{"compound": "ZrTi₄N₅", "space_group": "R-3m, No. 166", "system": "-0.8% biaxial strain in the (10-10) plane", "method": "DFT-PBE", "density of states within about 0.2 eV of the Fermi level [states/eV per atom]": 0.417, "energy relative to the unstrained cell [meV/atom]": 2.302, "mean in-plane stress, positive in tension [GPa]": -4.466}